Q: What does ωB97X-D3(BJ) give for gaseous Rh(NH3) (name: amminerhodium)?
A: The Rh–N interatomic distance is 2.106 Å.

Task: estimate the ωB97X-D3(BJ) result for gaseous Rh(NH2)(chd) (name: amido(1,3-cyclohexadiene)rhodium).
Answer: Rh–N interatomic distance 1.910 Å, minimum center–ligand bond length r(Rh–C) 2.050 Å, largest Rh–C separation between centre and ligand 2.120 Å and N-Rh-chd angle 156 degrees